DFT results

* rhombohedral CdSnPAs (R3m, no. 160), (11-20) surface plane, t_film = 6.4 Å: PBEsol work function 5.09 eV
* trigonal KRb2AgCr2O8 (P-3m1, no. 164): PBE energy of formation -1.80 eV/atom
* tetragonal Sc2AsPO8 (I-4m2, no. 119): PBEsol bulk modulus 160 GPa
* trigonal Cu2InGaO4 (copper indium gallium oxide) (P-3m1, no. 164), neutral hydrogen interstitial, supercell of 32 atoms: PBEsol largest shift of a host atom 0.085 Å
* tetragonal Th-Bi compound ThBi2 (P4/nmm, no. 129), (100) surface plane, t_film = 9.0 Å: PET-OMat-S (machine-learned potential) surface energy 0.77 J/m2
* hexagonal Co-Cu compound CoCu (P63/mmc, no. 194), (10-10) surface plane, t_film = 6.4 Å: SevenNet-0 (machine-learned potential) surface energy 1.64 J/m2
* trigonal GaAl5N6 (gallium aluminum nitride) (P31m, no. 157), substitutional lead impurity at the aluminum site (site 1 of 2), 1/15 substitution: r2SCAN (remark: doubtful: it includes the strain energy of another functional's geometry) substitution energy 7.15 eV
* tetragonal Al2SbAs (P-4m2, no. 115): optB88-vdW volume 26.8 Å³/atom
* 3R-MoSSe (R3m, no. 160), freestanding sheet, layer count 2: HSE06 computed smallest direct gap 1.685 eV
* WMo (Cmmm), (010) surface, 4.5 Å film: PBE mean distance to the nearest neighbour 2.588 Å, distance between the film's outermost nuclei 2.050 Å, shortest distance between two atoms 2.584 Å
* monoclinic NbWGe2Si2 (Cm, no. 8), (010) surface plane, t_film = 6.6 Å: r2SCAN+rVV10 (remark: doubtful: it includes the strain energy of another functional's geometry) surface energy 2.58 J/m2
* cubic barium (Ba) (Fm-3m, no. 225), (111) surface plane, t_film = 10.7 Å: PBEsol (remark: doubtful) density of states within about 0.2 eV of the Fermi level 1.931 states/eV per atom
* magnesium oxide (MgO), neutral hydrogen interstitial, supercell size: 32 atoms, chemical potential limit: O-rich: LAK (remark: doubtful: it includes the strain energy of another functional's geometry) defect formation energy 4.17 eV
* In6SbAs2P3 (P31m): PBE volume 29.0 Å³/atom
* zinc-blende aluminum nitride, substitutional cadmium impurity at the aluminum site, 1/27 substitution: LAK net spin moment of the cell 1 μB, largest spin moment on one atom 0.135 μB
* orthorhombic Cd3SeTe2 (Imm2, no. 44), (010) surface plane, t_film = 13.8 Å: Stillinger-Weber (force field) surface energy 0.61 J/m2
* rhombohedral Mg2AsI (R3m, no. 160), (11-20) surface plane, t_film = 11.2 Å: PBE ionization energy 4.93 eV
* cubic PbGe (lead germanide) (F-43m, no. 216): PBEsol density of states within about 0.2 eV of the Fermi level 0.192 states/eV per atom, mean Fermi velocity 7.929 10⁵ m/s
* vanadium dioxide(R), (001) surface plane, t_film = 5.6 Å: PBEsol density of states within about 0.2 eV of the Fermi level 0.490 states/eV per atom, spin polarisation near the Fermi level 93.30 %, largest spin moment on one atom 0.808 μB
* trigonal InGaPSb (P3m1, no. 156), substitutional cadmium impurity at the indium site, 1/9 substitution: r2SCAN+D3(BJ) density of states within about 0.4 eV of the Fermi level 0.144 states/eV per atom
* TlInP2S7 (C2), Ge substituting for P, 1 in 6: LDA (remark: doubtful: it includes the strain energy of another functional's geometry) substitution energy 0.94 eV
* trigonal GaAlNP (P3m1, no. 156), (11-20) surface plane, t_film = 3.5 Å: HSE06 ionization energy 6.17 eV
* 1T-tin diselenide (P-3m1, no. 164): HSEsol computed band gap 0.93 eV; vs expt.: band gap 0.97 eV (trigonal, indirect)
* trigonal Ge4S7Se (P3m1, no. 156), substitutional phosphorus impurity at the sulfur site (site 2 of 7), dopant: P, 3.57%: PBE+D3(BJ) (remark: doubtful) net spin moment of the cell 0.250 μB, largest spin moment on one atom 0.055 μB
* rhombohedral CdZnTe2 (cadmium zinc telluride) (R3m, no. 160), (11-20) surface plane, t_film = 6.6 Å: PBEsol surface energy 0.30 J/m2
* trigonal AlB2P2As (P3m1, no. 156), (11-20) surface plane, t_film = 7.0 Å: PBE electron affinity 4.62 eV
* aluminum antimonide (AlSb), (110) surface plane, t_film = 10.9 Å: PET-OMat-S (machine-learned potential) surface energy 0.55 J/m2
* orthorhombic Si3C2Ge (C2221, no. 20), (110) surface plane, t_film = 9.1 Å: LDA ionization energy 4.84 eV
* tetragonal KCuH3 (potassium copper hydride) (I4/mcm, no. 140), substitutional yttrium impurity at the potassium site, 1/8 substitution: PET-OMat-S (machine-learned potential) substitution energy -2.18 eV
* orthorhombic Au-Cu-Sn compound AuCuSn2 (Imm2, no. 44), (010) surface plane, t_film = 15.7 Å: PBE+D3(BJ) work function 4.49 eV
* CaFeSi2O6 (C2/c): HSEsol computed gap between filled and empty levels 3.281 eV, largest spin moment on one atom 3.687 μB
* monoclinic Bi2Sb2SeTe5 (P2/m, no. 10), freestanding sheet, number of layers: 1: PBE+D3(BJ) computed band gap 0.75 eV